DFT results

- potassium thallium selenide KTlSe3 (space group P2_1/c, monoclinic): r²SCAN (remark: the crystal is unstable) energy to release solid Se -0.22 eV per Se atom